Simulation summary

* polar orthorhombic (Pca21) Hf0.5Zr0.5O2 with Y on 12.5% of the cation sites and Ta on 12.5% of the cation sites, stress-free, one quasi-random Hf12Zr12Y4Ta4O64 cell: LDA (remark: not checked against measurements) lattice constant a 5.206 angstrom, b lattice parameter 5.014 angstrom, cell parameter c 5.034 angstrom
* fluorinated β-Ga2O3(010), with 11.6 F per nm², reaction Ga* + 3 F* + Hdmae(g) → Ga vacancy + GaF2(dmae)(g) + HF(g) (dmae = 2-dimethylaminoethoxide) at a top Ga atom (originally bonded to 3 F and 2 O), 1.37 nm² cell: rev-vdW-DF2//r²SCAN+rVV10 (remark: r2SCAN+rVV10 missed its lab check on which materials etch; the surface is metastable, as it has a lower form) overall reaction energy, normalised to the number of atoms removed 3.03 eV
* surface decomposition of BBB* to B2* + B* on the Si termination of TiSi$_2$(111) in the C54 phase: r²SCAN+rVV10//rev-vdW-DF2 (remark: the same calculation in rev-vdW-DF2 missed its lab check; the surface itself rearranges; only an estimate, as no saddle converged) energy barrier for the surface reaction from the adsorbed initial state 0.61 eV
* an isolated pair of neutral Ca and Nb atoms, lowest electronic state found, relative to the separate atoms: scalar-relativistic MP2 (remark: not checked against measurements) pair interaction energy at an interatomic distance of 0.9 Å 194.9 eV, pair interaction energy at an interatomic distance of 1 Å 124.7 eV, pair interaction energy at an interatomic distance of 1.1 Å 81.16 eV, pair interaction energy at an interatomic distance of 1.2 Å 53.22 eV, pair interaction energy at an interatomic distance of 1.3 Å 34.88 eV, pair interaction energy at an interatomic distance of 1.4 Å 22.63 eV
* anatase TiO$_2$ [I4$_1$/amd, no. 141], Mg$_{\mathrm{Ti}}$, in its lowest form at each charge: DD-r²SCAN (remark: not checked against measurements) minimum eigenvalue of the elastic dipole tensor P(q = -2), electron chemical potential at the VBM (positive for a defect that expands the host) 1.1 eV, intermediate principal component of the defect elastic dipole in charge state -2, Fermi energy at the valence-band maximum, positive for a defect that expands the host 8.6 eV, highest elastic dipole principal value for the defect with charge -2, Fermi level at the top of the valence band (expansion positive) 8.6 eV
* gas-phase reaction Si(NH2)2(NMe2)2 → Si(NH2)2(NMe2) + NMe2: CCSD(T)//PBE0-D3(BJ) (remark: not checked against measurements) bond dissociation enthalpy at 298 K 418.9 kJ mol⁻¹
* gaseous cyclopentadiene (CpH), C atom (bonded to H and 2 C; C-C 1.35 to 1.49 Å; one of 2 alike), isolated molecule: RPBE ΔSCF on r²SCAN+rVV10 geometries C 1s photoelectron peak position on a vacuum-referenced binding-energy scale calibrated with one experimental line 289.97 eV, C 1s XPS peak shift in binding energy, referenced to C with 4 bonded H neighbours in CH$_4$ vapour -0.87 eV
* reaction Ni(Cp)* → Ni* + (Cp)* on Al/Ni-terminated NiAl(110) precovered with 2.4 Ni(Cp) per nm², 1.64 nm² cell: rev-vdW-DF2 (remark: this method missed its lab check on clean surfaces' barriers; the barrier may be too high, as the path starts above the reactants' lowest state; the saddle has no imaginary mode on a rigid slab; a lower path may have been missed; DFT didn't follow the whole path) energy barrier for the surface reaction from the adsorbed initial state 1.45 eV, transition-state energy relative to the separately adsorbed products 0.71 eV
* CHCHCCHC(ads) → CCHCCHC(ads) + H(ads) on the Rh(111) surface: optB88-vdW//rev-vdW-DF2 (remark: not checked against measurements) reaction energy E$_{rxn}$, non-interacting separate adsorbates 0.38 eV
* amorphous SiO$_2$ with 4.1 OH/nm², reaction [C7H17NO2Si]H* + Hf(NMe2)4 → [C7H17NO2Si]Hf(NMe2)3* + HNMe2 (Hf(NMe2)4 = tetrakis(dimethylamido)hafnium) at a full inhibitor layer of (3-aminopropyl)triethoxysilane (bound by APTES + H* → SiC7H18NO2* + C2H6O; 1.4 per nm²), 1.45 nm² cell, gas at 10 Pa: transition-state theory on ωB97M-V//r²SCAN+rVV10 (remark: not checked against measurements; a higher saddle may lie on the way; one patch of a glass that a learned potential made; the slab has a lower form; with estimated vibrations) log10 of the first-order rate constant for reaction of the adsorbed species, in s⁻¹, at 250 °C 7.6
* Ru [P6$_3$/mmc, no. 194], Al-C pair (Al on Ru's site and interstitial C), 96-site supercell, 3.33 Å apart, sharing 3 host neighbours, C beside 6 Ru: r²SCAN shortest carbon-ruthenium distance 1.99 angstrom
* amorphous mixed oxide of indium, gallium and zinc in the atomic proportions 5:1:3, O atom (bonded to 3 In; 3.98 Å from the defect) at an O vacancy (charge +2; the missing O was bonded to 3 In and 1 Zn; nearest metals Zn at 2.1 Å, In at 2.5 Å, In at 2.8 Å, In at 2.9 Å and Zn at 3.2 Å): r²SCAN (remark: such values missed their lab check; a learned potential made the glass; includes a lasting rearrangement of the glass) NQCC C_Q for ¹⁷O 4.82 MHz, electric field gradient asymmetry parameter 0.32
* gaseous MoOCl(NH2)⁻, doublet, anion of: amidochlorooxomolybdenum: ωB97X-D3(BJ) r(Mo-O) 1.679 angstrom, r(Mo-Cl) 2.356 angstrom, r(Mo-N) 2.001 angstrom, Cl–Mo–N angle 120 deg, Cl–Mo–O angle 121 deg, N–Mo–O angle 119 deg
* polar orthorhombic (Pca21) Hf0.5Zr0.5O2 with Gd on 6.25% of the cation sites and compensating vacancies on 1.56% of the O sites, (001) film at 0% biaxial strain, one quasi-random Hf15Zr15Gd2O63 cell, uniform polarization reversal with the polar and spacer layers swapping roles: PBEsol (remark: not checked against measurements) relative energy of the reversed state (initial state = 0, dopants not redistributed) 18.9 meV per formula unit, ½ΔP on switching, c-axis component 48.8 μC/cm2
* tetragonal MgF$_2$, Cu$_{\mathrm{i}}$: DD-RSH-CAM (remark: a lower state may be missing; less sure for a partly filled d or f shell; the host's gap may be too wide; this method missed its lab check) ε(+1/+2) − E$_v$ 8.19 eV, E$_c$ − ε(+1/+2) 6.02 eV, ε(-1/+1) − E$_v$ 11.83 eV, E$_c$ − ε(-1/+1) 2.37 eV
* ScAuAl [P$\bar{6}$2c, no. 190], r2SCAN structure: HSE06 + Boltzmann transport with a constant relaxation time (remark: the same calculation in r2SCAN missed its lab check on Hall coefficients for a constant mean free path; so anisotropic that a polycrystal's value can lie far from the mean) ordinary Hall coefficient for B ∥ a and ω$_{cτ}$ ≪ 1 at 295 K (R$_H$ < 0 for electrons) 3.18 ×10⁻¹⁰ m³/C, low-field ordinary R$_H$ (295 K, H ∥ c) 41.2 ×10⁻¹⁰ m³/C, orientationally averaged weak-field ordinary Hall coefficient at 295 K 15.9 ×10⁻¹⁰ m³/C
* electron-induced dipolar dissociation of gaseous Co(SiCl$_3$)(CO)$_3$ into Co(CO)$_3$⁺ and SiCl$_3$⁻: PBE0-D3(BJ)//ωB97X-D3(BJ) (remark: not checked against measurements) thermochemical threshold at 0 K 6.55 eV
* zinc-blende ZnS, H$_{\mathrm{i}}$, in its lowest form at each charge: HSE06 (remark: it may have changed its form; not checked against measurements) change in defect formation energy at -2% biaxial strain in the (001) plane, most favorable orientation, charge state +1, Fermi level at the VBM 146 meV
* RhSi(011) surface process RhF6* + SiI3* → RhF5* + SiFI3* (terminating layer Si, MnP-type crystal, axis order b < a < c): harmonic transition-state theory on optB88-vdW//rev-vdW-DF2 (remark: the same calculation in rev-vdW-DF2 missed its lab check on barriers; only an estimate, as no saddle converged; a reactant or product has no intact minimum; further bonds break past the saddle) log10 of the reverse rate constant in s⁻¹ at 300 °C, per site at unit coverages -1.9
* a-InGaZnO$_4$ at a low density of 5.53 g/cm³, O atom (neighbours Ga at 1.94 Å (which has 3 O), Ga at 1.94 Å (4 O), Zn at 2.17 Å (4 O), In at 2.27 Å (4 O); 2.7 Å from the defect) at an O vacancy holding one H (charge +1; as H on metal; the missing O was bonded to 1 In and 2 Ga; nearest metals Ga at 1.8 Å, Ga at 1.8 Å, In at 2.2 Å, Zn at 3.4 Å and In at 3.4 Å): r²SCAN ΔSCF (remark: not checked against measurements; a learned potential made the glass; without the cell's charged background, about 0.2 eV higher per unit of positive charge) XPS chemical shift ΔE$_b$ of the O 1s level relative to its mean in the defect-free film 1.38 eV
* freestanding (001)-oriented tetragonal HfO$_2$ (P42/nmc) thin film with a thickness of 6 cation layers, indexed on a 3.6 × 3.6 × 5.2 Å cell, with 2 × (O replaced by NH) on each face per 25 Å² cell: r²SCAN+rVV10 (remark: not checked against measurements; it may have no barrier to the lower form; only metastable) average bond length of surface NH bridging 2 metal atoms 2.10 angstrom, average q$_{Bader}$ of surface NH bound to 2 cations -1.18 e, average surface M–O_4c bond length 2.21 angstrom, average net atomic charge (Bader) of surface oxygen with 4 cation neighbors -1.33 e
* amorphous In-Ga-Zn oxide (In:Ga:Zn = 1:3:6), O atom (bonded to 1 Ga and 3 Zn; 3.32 Å from the defect) at an O vacancy holding two H (charge 0; as two H on metals; the missing O was bonded to 1 Ga and 3 Zn; nearest metals Ga at 1.9 Å, Zn at 2.0 Å, Zn at 2.0 Å, Zn at 2.3 Å and Ga at 3.4 Å): r²SCAN (remark: such values missed their lab check; a learned potential made the glass) NQCC C_Q for ¹⁷O -2.91 MHz, electric field gradient asymmetry parameter 0.77
* amorphous mixed oxide of indium, gallium and zinc in the atomic proportions 4:2:3, O atom (bonded to 2 In and 1 Ga; 3.14 Å from the defect) at an O vacancy (charge 0; the missing O was bonded to 3 In and 1 Zn; nearest metals In at 1.7 Å, In at 2.1 Å, Zn at 2.4 Å, In at 2.7 Å and Zn at 3.1 Å): r²SCAN (remark: not checked against measurements; a learned potential made the glass; it may ionize in a larger cell; with the core hole its sign may differ) O 1s BE shift (initial state only) vs. mean O BE of the defect-free film -0.34 eV, initial-state contribution to the O 1s binding energy shift, referenced to the same atom with no defect present -0.04 eV
* gas-phase reaction ZnMe(SiCl3) → ZnMe + SiCl3: a collision-limit estimate on PBE0-D3(BJ) (remark: not checked against measurements) log10 k$_∞$ (s⁻¹), upper bound, 200 °C -13.3, log10 k$_∞$ (s⁻¹), upper bound, 300 °C -7.8, log10 k$_∞$ (s⁻¹), upper bound, 400 °C -3.9
* amorphous Al$_2$O$_3$ with 7.2 OH/nm², reaction O-H* + GaCl3 → O-GaCl2* + HCl at a full inhibitor layer of (dimethylamino)trimethylsilane (bound by SiMe3(NMe2) + H* → SiC3H9* + C2H7N; 2.7 per nm²), less one molecule per cell,, 1.11 nm² cell: optB88-vdW//r²SCAN+rVV10 (remark: not checked against measurements; from a constrained structure, not a true saddle; one patch of a glass that a learned potential made; the slab has a lower form; the true top may be higher) energy of the transition state with respect to the separated reactants -0.97 eV, E$_a$ from the adsorbed state 1.21 eV, change in transition-state energy on inhibition, inhibited minus uninhibited, most favourable site on each surface -0.17 eV
* hydrogen-containing amorphous carbon (36 at.% H, cell formula C$_{96}$H$_{54}$), one Xe atom, at one cell's bottleneck, in a ring of 15 C atoms, centred 0.39 Å from the nearest atom of the undisturbed glass, closest contact Xe to C 2.04 Å: PBE0-D3(BJ) on r²SCAN+rVV10 geometries (remark: not checked against measurements; the glass is a bond-switching model; the gas is partly an ion, which semilocal DFT favours) energy barrier for permeation from the gas phase to the highest saddle point on the most favourable path through the glass 9.05 eV, overall diffusion barrier along the optimal minimum-energy path (MEP) through the glass, referenced to the lowest-energy site 9.43 eV
* BaZn$_5$ [Cmcm, no. 63], r2SCAN structure, axes c < b < a: r²SCAN mean Fermi velocity v$_F$ 6.07 ×10⁵ m/s
* gaseous ZrCl4(NH3), name: amminetetrachlorozirconium: binary-encounter-Bethe (BEB) theory on Hartree-Fock orbitals with an ωB97M-V threshold (remark: not checked against measurements; Hartree-Fock's electronic state may differ from DFT's) electron collisional ionisation rate coefficient in a Maxwellian plasma with kT_e = 2 eV 2.8e-16 m³/s, electron collisional ionisation rate coefficient in a Maxwellian plasma with kT_e = 3 eV 3e-15 m³/s, electron collisional ionisation rate coefficient in a Maxwellian plasma with kT_e = 5 eV 2.3e-14 m³/s, electron collisional ionisation rate coefficient in a Maxwellian plasma with kT_e = 10 eV 1.3e-13 m³/s
* bare Co(0001), tetrakis(dimethylamido)hafnium adsorbed on a full inhibitor layer of acetic acid (bound by AcOH → C2H3O2* + ½ H2; 6.8 per nm²), less one molecule per cell,, 1.47 nm² cell, gas at 10 Pa: transition-state theory on rev-vdW-DF2//r²SCAN+rVV10 (remark: not checked against measurements; the inhibitors move aside, over an unknown barrier; with estimated vibrations) log10 θ$_{eq}$ of the intact molecule at 250 °C, neglecting reactions -9.1
* H loss from CHNH$_2$* to give CHNH* and H* on the Si-terminated (210) facet of HfSi (axis convention b < c < a): harmonic transition-state theory on rev-vdW-DF2 (remark: this method missed its lab check on barriers) log10(k$_f$/s⁻¹) at 200 °C 0.5, log10(k$_f$/s⁻¹) at 300 °C 2.7, log10(k$_f$/s⁻¹) at 400 °C 4.3, log10 of the reverse rate constant in s⁻¹ at 300 °C, per site at unit coverages 3.5
* the reaction CCHCHC* + O* → CCHCC* + OH* on Mo(110): optB88-vdW//rev-vdW-DF2 (remark: the same calculation in rev-vdW-DF2 missed its lab check) transition-state energy relative to the separately adsorbed reactants 2.34 eV
* reaction of WF$_6$ with SiH$_4$ to form W(SiH$_3$)F$_5$ and HF in the gas phase: transition-state theory with Eckart tunneling on CCSD(T)//ωB97X-D3(BJ) (remark: not checked against measurements; its basis overbinds saddles with such heavy atoms, so the barrier is probably too low) log10 of the bimolecular rate constant in cm³/(molecule·s) at 100 °C (high-pressure limit) -43.3, log10 of the bimolecular rate constant in cm³/(molecule·s) at 200 °C (high-pressure limit) -36.8, log10 of the bimolecular rate constant in cm³/(molecule·s) at 300 °C (high-pressure limit) -32.5, log10 of the bimolecular rate constant in cm³/(molecule·s) at 400 °C (high-pressure limit) -29.4